Calculated properties

Formula & Symmetry & Theory & Log moment slope with log volume & Hydrostatic bulk modulus [GPa] \\
\hline
Ti3Fe8Sn & R3m & DFT (r2SCAN) & 1.15 & 138 \\